[rev-vdW-DF2] α-cristobalite SiO2(101) with 4.9 single silanols per nm², band of the O-H stretch of weakly hydrogen-bonded OH bonded to Si (the lower in wavenumber of 2 such; one mode per cell) at the reacting site before the step O-H* + Ir(MeCp)(chd) → O-Ir(chd)* + MeCpH (chd = 1,3-cyclohexadiene), 1.6 nm² cell: average bond length for the stretching mode = 0.981 Å